Computed values

With r²SCAN, we obtain for an added hydrogen atom in amorphous Cu$_{50}$Zr$_{50}$ (mean over cells, at the highest saddle of the easiest endless path) (remark: a learned potential made the glass) a distance from H to the nearest host atom of 1.86 Å and a coordination number of H of 3.3.
With r²SCAN, we obtain for an added hydrogen atom in amorphous Pd$_{80}$Si$_{20}$ (multi-cell average, minimum-energy site) (remark: a learned potential made the glass) a distance from H to the nearest host atom of 1.76 Å and a coordination number of H of 4.7.
Calculations on an added hydrogen atom in amorphous Ti$_{37}$Al$_{27}$C$_{36}$ (mean over cells, at the highest saddle of the easiest endless path) with r²SCAN (remark: a learned potential made the glass) yield a distance from H to the nearest host atom of 1.71 Å and a coordination number of H of 2.3.
Calculations on an extra H atom in amorphous W2N (mean over cells, at the highest saddle of the easiest endless path) with r²SCAN (remark: a learned potential made the glass) yield a distance from H to the nearest host atom of 1.81 Å and a coordination number of H of 3.7.